Relaxed structures from a DFT study of interstitial Si near the interface of SiO2 on Si3N4

They can include metastable forms and reference structures, such as a clean host or a free molecule. Learned potentials proposed many of the starting structures, and made any amorphous part.

A periodic cell (H11N81O75Si98), relaxed in r2SCAN:
265
Lattice="11.3 0 0 0 11.3 0 0.0291 0.0511 25.4063" pbc="T T T"
O 6.296 10.132 0.132
N 1.79 6.463 0.346
Si 6.856 8.61 0.254
Si 3.202 9.72 0.296
O 10.488 10.576 0.325
O 8.986 5.894 0.364
N 10.712 7.851 0.443
Si 9.63 2.248 0.686
O 4.969 5.921 0.809
N 4.172 8.362 0.822
O 11.08 2.945 0.943
N 1.66 9.264 0.863
Si 1.145 2.006 1.062
Si 6.106 4.801 1.092
N 3.768 11.141 1.07
N 8.297 3.094 1.276
Si 3.468 3.823 1.323
Si 5.502 10.91 1.27
Si 9.999 6.602 1.412
N 6.259 1.039 1.602
O 2.551 2.529 1.67
N 5.077 3.51 1.726
N 9.257 0.865 1.828
N 6.615 7.959 1.84
Si 10.612 11.119 1.886
N 11.202 5.5 1.996
Si 1.524 6.128 1.966
Si 7.768 1.592 2.064
N 0.671 0.873 2.22
N 2.712 4.957 2.337
N 7.101 5.279 2.433
Si 5.02 8.416 2.382
Si 1.299 9.187 2.567
Si 5.514 2.154 2.718
Si 8.034 3.889 2.788
N 5.201 10.059 2.792
N 9.145 7.098 2.901
H 10.265 9.042 2.944
N 10.976 9.761 2.854
Si 3.751 11.021 2.872
Si 7.39 6.921 2.959
N 1.482 7.54 3.072
N 7.073 2.544 3.401
Si 10.983 4.61 3.447
H 3.621 6.891 3.489
N 2.382 10.18 3.497
N 4.304 1.263 3.626
N 0.882 3.423 3.743
N 9.49 3.846 3.718
N 4.403 7.49 3.703
Si 0.712 1.692 3.831
Si 2.387 4.24 3.854
H 9.719 1.843 4.073
N 10.467 1.281 4.444
Si 9.664 6.713 4.538
N 11.171 5.995 4.633
N 6.832 7.369 4.591
N 2.425 5.667 4.736
Si 1.353 6.92 4.725
N 1.965 1.138 4.902
N 3.445 3.522 4.991
Si 3.531 1.86 5.105
N 8.454 5.544 5.131
Si 1.906 10.709 5.087
H 7.401 2.467 5.193
Si 5.25 7.206 5.17
Si 9.041 4.002 5.438
N 0.34 10.401 5.657
Si 10.295 0.305 5.773
N 9.274 7.774 5.846
N 8.061 2.705 5.943
Si 7.796 6.835 5.934
Si 3.321 4.984 5.963
N 4.877 5.665 6.039
N 1.871 7.699 6.214
N 3.096 10.136 6.219
H 10.916 4.934 6.301
N 8.929 10.683 6.255
H 5.578 10.681 6.38
N 10.236 4.241 6.595
N 5.08 8.277 6.563
N 4.192 1.533 6.68
Si 3.372 8.522 6.803
Si 9.304 9.085 6.882
Si 4.309 11.126 6.947
N 10.769 0.853 7.302
N 2.298 5.167 7.374
N 7.016 6.549 7.413
Si 0.384 10.635 7.362
Si 7.486 2.49 7.539
Si 5.798 5.273 7.459
N 6.079 3.546 7.661
Si 1.848 6.792 7.741
N 7.705 9.161 7.731
Si 7.988 10.896 7.726
N 6.812 0.874 7.904
Si 6.343 8.134 7.861
N 10.772 9.29 7.928
N 1.675 0.198 8.117
Si 4.693 2.546 8.091
Si 10.289 3.782 8.199
N 0.624 3.152 8.27
N 3.186 7.684 8.336
Si 0.584 1.487 8.392
N 8.966 2.705 8.461
Si 1.985 4.069 8.641
N 4.251 10.832 8.678
N 3.288 3.087 8.891
N 4.912 5.545 8.885
N 0.587 6.956 8.918
N 8.916 11.16 9.144
Si 5.69 0.37 9.224
Si 0.242 8.609 9.276
Si 2.63 10.955 9.414
Si 9.469 1.448 9.526
N 10.233 4.858 9.534
Si 4.311 7.023 9.482
N 5.641 8.145 9.476
H 5.288 4.983 9.641
N 5.119 1.853 9.715
N 1.702 9.548 9.843
N 11.144 1.238 9.951
H 9.393 4.791 10.091
N 1.728 4.858 10.163
Si 0.244 5.743 10.168
N 6.52 10.645 10.257
Si 3.593 2.302 10.428
Si 8.101 11.203 10.637
N 2.454 0.974 10.661
Si 5.906 9.153 10.836
N 8.505 1.605 10.918
N 10.898 8.701 10.864
H 8.772 7.075 10.976
N 3.885 6.533 11.096
Si 0.712 0.832 11.36
Si 2.928 5.053 11.377
Si 1.18 9.198 11.436
N 3.674 3.497 11.719
Si 9.943 7.556 11.72
N 11.13 6.26 11.785
O 7.088 8.793 11.929
N 4.516 9.227 11.917
N 8.804 10.791 12.178
N 1.014 10.634 12.291
Si 9.17 1.21 12.419
Si 3.775 7.706 12.387
N 2.026 8.008 12.365
N 10.88 1.551 12.579
O 2.175 5.416 12.796
O 5.509 4.882 12.947
Si 1.102 6.633 12.88
N 6.221 11.211 12.919
Si 7.524 10.018 12.955
Si 4.736 10.404 13.229
Si 4.529 3.597 13.266
N 9.58 8.174 13.277
O 3.333 11.232 13.422
H 10.169 8.98 13.462
O 8.148 1.785 13.558
O 5.495 2.357 13.582
Si 1.839 10.688 13.778
Si 6.636 1.279 13.881
O 7.386 6.857 13.947
N 4.576 7.17 13.9
Si 5.936 6.074 13.971
Si 0.16 1.722 14.158
O 1.189 2.953 14.243
O 0.617 7.014 14.396
Si 8.411 8.008 14.516
O 3.583 3.727 14.626
N 7.686 9.567 14.616
O 0.965 0.392 14.674
O 2.02 9.314 14.705
N 5.028 9.896 14.815
O 10.233 1.908 15.164
O 6.185 5.156 15.304
O 6.645 0.708 15.417
Si 2.245 3.254 15.443
Si 1.51 7.868 15.451
Si 4.193 7.661 15.583
Si 6.471 10.381 15.573
O 2.746 6.876 15.809
O 9.082 7.829 15.979
Si 3.792 9.865 16.099
O 2.444 1.866 16.305
O 1.483 4.316 16.452
O 5.522 7.265 16.487
Si 6.359 5.887 16.731
Si 10.173 2.027 16.76
O 10.634 5.98 16.82
O 0.82 8.402 16.796
O 8.734 1.504 17.205
O 10.31 3.55 17.217
Si 9.309 6.817 17.22
O 6.214 10.076 17.183
Si 0.149 4.679 17.331
O 7.883 6.028 17.268
O 0.093 1.231 17.427
Si 1.68 1.007 17.499
O 1.779 10.695 17.738
O 5.559 5.015 17.777
Si 1.117 9.282 18.14
O 4.792 2.728 18.438
Si 8.015 1.754 18.617
Si 5.844 10.779 18.629
O 7.37 3.234 18.738
O 9.587 7.457 18.698
O 10.965 9.655 18.734
O 4.385 0.146 18.848
O 6.846 0.7 18.794
O 2.321 1.679 18.822
Si 5.879 3.86 18.827
O 0.483 4.89 18.884
Si 3.883 1.644 19.213
O 1.999 8.358 19.172
Si 9.91 8.785 19.586
O 9.111 1.427 19.747
O 8.519 9.547 19.812
O 6.019 9.786 19.907
O 5.736 4.615 20.24
O 3.788 6.527 20.179
Si 2.442 7.42 20.445
Si 0.685 4.886 20.482
O 3.983 2.132 20.749
O 1.82 3.77 20.754
O 1.245 6.38 20.847
Si 7.325 9.821 20.877
Si 4.797 5.616 21.094
O 10.578 8.689 21.074
Si 8.951 0.944 21.283
O 10.608 4.491 21.294
Si 3.125 3.241 21.549
O 7.622 11.306 21.51
O 2.825 8.392 21.697
O 10.208 11.312 21.665
O 3.944 4.569 21.998
O 5.732 6.566 21.981
O 7.234 8.706 22.044
O 8.919 2.364 22.067
Si 10.818 9.904 22.157
O 1.098 10.22 22.364
Si 10.005 3.509 22.476
O 2.648 2.446 22.846
Si 6.776 7.388 22.891
O 11.258 2.647 23.003
Si 2.168 9.158 22.952
O 8.055 6.455 23.269
O 10.113 9.405 23.515
Si 1.376 2.914 23.692
O 9.304 4.301 23.708
O 1.415 4.598 23.761
O 1.251 8.105 23.784
O 3.657 6.536 24.007
O 3.209 9.781 24.044
Si 8.306 5.346 24.441
N 6.093 7.766 24.412
Si 2.519 5.489 24.576
H 9.545 1.8 24.726
O 1.474 1.845 24.91
O 6.89 4.761 25.025
Si 4.677 7.157 25.145
Si 9.947 9.247 25.106
O 3.341 4.225 25.179
Si 1.061 7.975 25.381
O 8.43 8.861 25.374

A periodic cell (H11N81O75Si98), relaxed in r2SCAN:
265
Lattice="11.3 0 0 0 11.3 0 0.0291 0.0511 25.4063" pbc="T T T"
O 6.301 10.141 0.131
Si 6.872 8.622 0.239
N 1.798 6.466 0.33
Si 3.212 9.735 0.302
O 10.511 10.588 0.323
O 9.002 5.901 0.365
N 10.72 7.865 0.421
Si 9.639 2.249 0.679
O 4.993 5.923 0.792
N 4.185 8.367 0.808
O 11.094 2.941 0.924
N 1.675 9.266 0.871
Si 1.164 2.01 1.048
Si 6.13 4.802 1.078
N 3.779 11.148 1.085
N 8.309 3.097 1.28
Si 3.487 3.827 1.317
Si 5.513 10.913 1.278
Si 10.017 6.615 1.403
N 6.274 1.039 1.613
O 2.566 2.535 1.663
N 5.096 3.513 1.72
N 9.271 0.868 1.826
N 6.633 7.964 1.825
Si 10.629 11.125 1.885
N 11.214 5.504 1.988
Si 1.536 6.129 1.954
Si 7.783 1.596 2.07
N 0.688 0.88 2.213
N 2.728 4.962 2.331
N 7.12 5.283 2.424
Si 5.035 8.413 2.368
Si 1.311 9.188 2.571
Si 5.527 2.159 2.722
Si 8.049 3.893 2.793
N 5.211 10.053 2.796
Si 7.407 6.925 2.946
N 9.162 7.107 2.895
H 10.275 9.051 2.948
N 10.989 9.767 2.856
Si 3.763 11.019 2.883
N 1.489 7.539 3.067
N 7.086 2.55 3.407
Si 10.995 4.61 3.44
H 3.642 6.867 3.457
N 2.392 10.178 3.509
N 4.316 1.266 3.633
N 0.896 3.423 3.734
N 9.508 3.837 3.721
N 4.416 7.473 3.679
Si 0.723 1.694 3.826
Si 2.399 4.241 3.849
H 9.732 1.834 4.074
N 10.483 1.277 4.448
Si 9.679 6.714 4.531
N 11.182 5.99 4.629
N 6.843 7.362 4.578
N 2.434 5.667 4.732
Si 1.36 6.917 4.718
N 1.97 1.137 4.905
N 3.444 3.521 4.997
Si 3.536 1.858 5.11
N 8.47 5.54 5.114
Si 5.256 7.191 5.149
Si 1.906 10.71 5.096
H 7.423 2.461 5.201
Si 9.06 4.002 5.445
N 0.344 10.398 5.678
Si 10.307 0.306 5.783
N 9.289 7.767 5.849
Si 7.809 6.825 5.918
N 8.079 2.704 5.954
Si 3.315 4.985 5.968
N 4.877 5.656 6.03
N 1.868 7.7 6.207
N 3.092 10.142 6.232
H 10.913 4.947 6.339
N 8.947 10.673 6.265
H 5.564 10.666 6.445
N 5.081 8.266 6.534
N 10.228 4.258 6.629
N 4.19 1.531 6.69
Si 3.373 8.521 6.785
Si 9.325 9.074 6.896
Si 4.288 11.129 6.981
N 10.768 0.854 7.315
N 2.289 5.178 7.382
Si 5.798 5.266 7.448
N 7.023 6.534 7.39
Si 0.38 10.632 7.385
Si 7.491 2.49 7.547
N 6.083 3.541 7.663
Si 1.838 6.809 7.749
N 7.719 9.151 7.729
Si 8.001 10.889 7.731
Si 6.355 8.121 7.815
N 6.823 0.87 7.912
N 10.791 9.282 7.972
Si 4.698 2.543 8.097
N 1.654 0.19 8.162
Si 10.296 3.782 8.233
N 0.629 3.146 8.289
N 3.179 7.713 8.327
Si 0.559 1.482 8.432
N 8.954 2.718 8.495
Si 1.992 4.066 8.646
N 4.229 10.845 8.711
N 3.301 3.091 8.896
N 4.899 5.543 8.868
N 0.613 6.977 8.97
Si 5.692 0.366 9.229
N 8.92 11.15 9.157
Si 4.306 7.034 9.449
N 5.666 8.112 9.413
Si 0.26 8.627 9.351
Si 2.609 10.976 9.466
Si 9.417 1.458 9.57
N 10.273 4.847 9.575
H 5.279 4.987 9.627
N 5.123 1.848 9.726
N 11.094 1.267 9.987
N 1.698 9.581 9.952
H 9.387 4.918 10.055
N 1.758 4.845 10.176
Si 0.288 5.741 10.204
N 6.518 10.617 10.252
Si 3.592 2.304 10.439
Si 8.101 11.142 10.648
N 2.394 1.03 10.672
Si 5.933 9.096 10.767
N 8.409 1.553 10.94
N 10.903 8.708 10.941
H 8.838 7.02 10.972
N 3.858 6.587 11.068
Si 0.647 0.931 11.424
Si 2.979 5.06 11.368
Si 1.149 9.276 11.547
N 3.699 3.487 11.727
N 4.488 9.273 11.724
N 11.207 6.256 11.827
Si 9.974 7.513 11.764
O 7.062 8.725 11.906
N 8.769 10.733 12.208
Si 3.753 7.806 12.323
Si 9.087 1.172 12.435
N 0.925 10.755 12.376
N 2.014 8.088 12.511
Si 4.578 10.877 12.512
N 10.732 1.716 12.568
O 2.276 5.426 12.8
O 5.406 4.893 13.014
Si 1.171 6.598 12.951
Si 7.472 9.928 12.975
N 6.227 11.145 12.952
Si 4.505 3.552 13.306
N 9.54 8.045 13.319
O 5.58 2.382 13.587
O 8.153 1.68 13.671
H 10.281 8.625 13.716
N 4.622 7.327 13.803
Si 6.612 1.204 13.94
O 7.356 6.726 13.946
Si 5.846 6.101 13.988
O 1.236 2.828 14.134
Si 0.941 10.586 14.081
Si 11.185 1.951 14.184
O 0.773 6.682 14.535
Si 8.353 7.888 14.52
N 7.51 9.399 14.624
O 3.548 3.628 14.67
O 0.394 9.175 14.655
O 2.4 10.611 14.697
O 0.075 0.441 14.758
Si 3.874 11.267 14.856
O 10.247 2.58 15.337
Si 4.358 8.178 15.301
N 4.798 9.824 15.273
O 6.602 0.564 15.448
Si 2.158 3.186 15.426
O 5.931 5.314 15.408
Si 1.186 7.974 15.441
O 2.787 8.033 15.598
Si 6.415 10.248 15.705
O 9.084 7.742 15.958
O 2.233 1.77 16.271
O 1.371 4.273 16.412
O 5.32 7.515 16.469
Si 6.094 6.109 16.798
Si 10.177 2.085 16.887
O 10.318 5.704 16.881
O 0.723 8.063 16.984
O 8.673 1.615 17.17
O 7.621 6.242 17.346
Si 9.165 6.779 17.259
O 6.452 10.048 17.329
O 11.248 0.968 17.352
Si 0.122 4.654 17.447
Si 1.547 0.831 17.451
O 1.823 10.506 17.506
O 10.547 3.351 17.803
O 5.315 5.207 17.849
Si 1.133 9.156 18.134
O 4.621 2.802 18.337
O 7.223 3.338 18.548
O 4.373 0.144 18.644
Si 7.923 1.872 18.572
Si 5.875 10.819 18.645
Si 5.723 3.933 18.741
O 9.555 7.475 18.687
O 6.756 0.833 18.837
O 2.22 1.498 18.766
O 11.017 9.642 18.753
O 0.625 5.196 18.878
Si 3.806 1.611 19.089
O 2.056 8.363 19.227
Si 9.896 8.807 19.569
O 9.015 1.552 19.716
O 8.504 9.584 19.79
O 5.991 9.899 19.98
O 5.698 4.564 20.222
O 3.826 6.54 20.234
Si 0.742 4.97 20.482
Si 2.497 7.446 20.51
O 3.924 2.079 20.637
O 1.841 3.791 20.665
Si 7.335 9.86 20.892
O 1.316 6.417 20.986
Si 4.813 5.58 21.116
O 10.54 8.711 21.07
Si 8.955 1.001 21.239
O 10.657 4.524 21.262
Si 3.118 3.207 21.476
O 7.66 11.336 21.529
O 10.23 0.057 21.564
O 2.891 8.449 21.731
O 3.95 4.511 21.988
O 5.785 6.499 21.999
O 7.236 8.708 22.024
O 8.95 2.406 22.051
Si 10.814 9.951 22.117
O 1.099 10.245 22.33
Si 10.042 3.547 22.45
O 2.629 2.412 22.77
Si 6.799 7.389 22.882
O 11.274 2.663 22.988
Si 2.176 9.209 22.956
O 8.095 6.489 23.275
O 10.116 9.483 23.494
Si 1.401 2.911 23.663
O 9.344 4.337 23.687
O 1.452 4.593 23.734
O 1.263 8.149 23.783
O 3.674 6.539 23.994
O 3.204 9.839 24.055
Si 8.336 5.363 24.432
N 6.106 7.778 24.397
Si 2.538 5.49 24.562
H 9.54 1.809 24.717
O 1.51 1.859 24.894
O 6.92 4.767 25.011
Si 4.695 7.163 25.131
Si 9.961 9.271 25.083
O 3.36 4.23 25.173
Si 1.075 7.987 25.375
O 8.444 8.883 25.352

A periodic cell (H11N81O75Si98, charge +1, net moment 1 μB), relaxed in r2SCAN:
265
Lattice="11.3 0 0 0 11.3 0 0.0291 0.0511 25.4063" pbc="T T T"
O 6.295 10.138 0.135
N 1.79 6.475 0.348
Si 6.851 8.615 0.251
Si 3.202 9.731 0.306
O 10.477 10.577 0.323
O 9.008 5.871 0.354
N 10.71 7.854 0.438
Si 9.624 2.254 0.691
O 4.969 5.921 0.795
N 4.171 8.366 0.82
N 1.658 9.273 0.866
O 11.07 2.958 0.954
Si 1.134 2.016 1.064
Si 6.106 4.802 1.084
N 3.767 11.149 1.079
N 8.288 3.097 1.276
Si 3.465 3.828 1.319
Si 5.501 10.914 1.276
Si 10.002 6.599 1.408
N 6.255 1.043 1.607
O 2.546 2.533 1.66
N 5.074 3.513 1.718
N 9.253 0.87 1.828
N 6.612 7.961 1.836
Si 10.607 11.122 1.885
N 11.205 5.505 2
Si 1.524 6.134 1.968
Si 7.763 1.596 2.068
N 0.665 0.878 2.22
N 2.713 4.962 2.338
N 7.098 5.283 2.427
Si 5.018 8.419 2.381
Si 1.295 9.193 2.57
Si 5.51 2.16 2.719
Si 8.028 3.894 2.788
N 5.198 10.06 2.797
N 9.142 7.096 2.898
H 10.262 9.045 2.944
N 10.971 9.766 2.856
Si 3.749 11.025 2.878
Si 7.386 6.923 2.956
N 1.479 7.546 3.075
N 7.068 2.55 3.405
Si 10.98 4.613 3.448
H 3.616 6.893 3.488
N 2.378 10.185 3.504
N 4.299 1.269 3.63
N 0.88 3.426 3.744
N 9.485 3.849 3.719
N 4.398 7.492 3.703
Si 0.706 1.696 3.832
Si 2.384 4.244 3.853
H 9.713 1.846 4.072
N 10.462 1.288 4.45
Si 9.657 6.715 4.538
N 11.165 5.998 4.638
N 6.827 7.371 4.591
N 2.418 5.67 4.739
Si 1.345 6.923 4.725
N 1.958 1.143 4.908
N 3.441 3.527 4.994
Si 3.525 1.864 5.106
N 8.448 5.546 5.135
Si 1.899 10.715 5.091
H 7.395 2.465 5.198
Si 5.244 7.21 5.168
Si 9.034 4.003 5.438
N 0.332 10.408 5.665
Si 10.287 0.311 5.777
Si 7.789 6.837 5.935
N 9.266 7.778 5.85
N 8.054 2.704 5.95
Si 3.315 4.987 5.963
N 4.869 5.671 6.044
N 1.864 7.702 6.217
N 3.085 10.143 6.23
H 10.908 4.932 6.304
N 8.923 10.687 6.266
H 5.571 10.685 6.393
N 10.227 4.24 6.599
N 5.072 8.281 6.567
N 4.182 1.538 6.689
Si 3.362 8.526 6.803
Si 9.296 9.087 6.887
Si 4.301 11.131 6.954
N 10.755 0.856 7.312
N 2.292 5.169 7.38
N 7.008 6.557 7.419
Si 0.375 10.64 7.367
Si 7.476 2.495 7.544
Si 5.791 5.279 7.46
N 6.07 3.551 7.668
Si 1.841 6.794 7.739
N 7.698 9.168 7.747
Si 7.983 10.9 7.732
N 6.805 0.876 7.919
Si 6.333 8.141 7.86
N 10.766 9.296 7.939
N 1.661 0.203 8.133
Si 4.683 2.553 8.092
Si 10.276 3.787 8.203
N 0.611 3.156 8.283
N 3.176 7.689 8.341
Si 0.569 1.492 8.398
N 8.951 2.712 8.478
Si 1.974 4.071 8.642
N 4.243 10.839 8.69
N 3.277 3.09 8.899
N 4.907 5.551 8.892
N 0.584 6.959 8.927
Si 5.679 0.381 9.233
N 8.899 11.167 9.164
Si 0.241 8.612 9.279
Si 2.623 10.96 9.42
Si 9.455 1.458 9.542
N 10.221 4.864 9.539
Si 4.3 7.028 9.476
N 5.623 8.159 9.485
H 5.295 4.995 9.647
N 5.112 1.863 9.725
N 1.703 9.551 9.861
N 11.131 1.246 9.965
H 9.376 4.809 10.089
N 1.717 4.857 10.173
Si 0.235 5.745 10.168
N 6.494 10.667 10.302
Si 3.584 2.304 10.429
N 2.448 0.975 10.679
Si 8.086 11.211 10.65
Si 5.884 9.163 10.841
N 8.494 1.607 10.945
N 10.895 8.706 10.869
H 8.758 7.089 10.993
N 3.877 6.536 11.1
Si 0.705 0.839 11.365
Si 2.918 5.052 11.378
Si 1.17 9.205 11.446
N 3.672 3.5 11.728
Si 9.942 7.564 11.72
N 11.12 6.262 11.792
O 7.055 8.784 11.944
N 4.497 9.231 11.957
N 8.769 10.792 12.205
N 0.984 10.639 12.307
Si 9.165 1.208 12.438
Si 3.754 7.699 12.381
N 2.016 8.011 12.389
N 10.866 1.566 12.593
O 2.18 5.425 12.807
O 5.547 4.867 12.913
Si 1.09 6.627 12.884
Si 7.492 10.003 12.96
N 6.18 11.189 12.999
Si 4.656 10.427 13.24
Si 4.546 3.599 13.252
N 9.588 8.209 13.276
H 10.153 9.039 13.432
O 3.273 11.26 13.461
O 8.159 1.752 13.614
O 5.506 2.357 13.598
Si 1.775 10.693 13.808
Si 6.637 1.281 13.91
Si 6.009 6.039 13.929
O 7.436 6.843 13.895
N 4.624 7.14 13.897
Si 0.177 1.779 14.149
O 1.309 2.922 14.171
O 0.604 6.992 14.406
Si 8.435 7.99 14.507
O 3.642 3.758 14.645
N 7.629 9.519 14.631
O 0.895 0.407 14.696
O 1.948 9.332 14.731
N 4.924 9.962 14.88
O 10.316 2.162 15.182
O 6.298 5.124 15.255
Si 2.296 3.24 15.421
Si 1.465 7.901 15.434
O 6.637 0.704 15.464
Si 6.446 10.391 15.529
Si 4.245 7.514 15.553
O 2.744 6.948 15.799
O 9.088 7.797 15.973
O 2.483 1.834 16.282
Si 4.074 9.681 16.341
O 1.506 4.282 16.43
O 5.537 7.158 16.495
Si 6.427 5.794 16.713
Si 10.227 2.064 16.781
O 10.622 5.894 16.777
O 0.791 8.347 16.818
O 8.753 1.567 17.131
O 5.873 10.017 17.132
Si 9.35 6.788 17.215
O 0.087 1.105 17.341
O 7.917 6.003 17.302
Si 1.678 0.966 17.44
Si 0.218 4.681 17.372
O 10.448 3.485 17.472
O 1.877 10.638 17.58
O 5.597 4.88 17.689
Si 1.151 9.272 18.116
O 4.747 2.677 18.444
O 6.897 0.567 18.573
Si 8.027 1.693 18.554
O 9.675 7.473 18.659
O 11.025 9.699 18.738
Si 5.794 10.753 18.673
O 2.267 1.614 18.801
O 7.327 3.127 18.784
Si 5.855 3.795 18.825
O 4.355 0.127 18.904
O 0.614 5.057 18.875
Si 3.817 1.631 19.238
O 2.047 8.383 19.162
Si 9.961 8.801 19.569
O 9.114 1.325 19.67
O 8.536 9.514 19.778
O 6.036 9.749 19.904
O 5.712 4.623 20.189
O 3.807 6.555 20.18
Si 0.722 4.952 20.488
Si 2.473 7.459 20.465
O 1.834 3.804 20.737
O 3.933 2.122 20.759
O 1.28 6.432 20.905
Si 7.362 9.798 20.869
Si 4.809 5.626 21.086
O 10.606 8.704 21.06
Si 8.967 0.937 21.237
O 10.627 4.529 21.251
O 7.625 11.307 21.451
Si 3.114 3.264 21.565
O 2.86 8.447 21.696
O 10.21 11.31 21.655
O 8.941 2.389 21.954
O 3.966 4.574 21.99
O 5.768 6.56 21.959
O 7.261 8.702 22.039
Si 10.833 9.91 22.162
Si 10.01 3.533 22.425
O 1.108 10.241 22.366
O 2.636 2.473 22.857
Si 6.789 7.387 22.896
O 11.256 2.668 22.963
Si 2.182 9.185 22.963
O 8.07 6.467 23.275
O 10.117 9.406 23.508
Si 1.355 2.934 23.696
O 9.285 4.295 23.658
O 1.4 4.618 23.757
O 1.265 8.124 23.784
O 3.652 6.542 23.998
O 3.217 9.808 24.053
Si 8.313 5.34 24.433
N 6.086 7.775 24.401
Si 2.511 5.5 24.577
H 9.548 1.815 24.725
O 1.439 1.858 24.904
O 6.894 4.765 25.016
Si 4.672 7.162 25.139
Si 9.941 9.247 25.104
O 3.327 4.231 25.174
Si 1.062 7.986 25.382
O 8.424 8.853 25.354
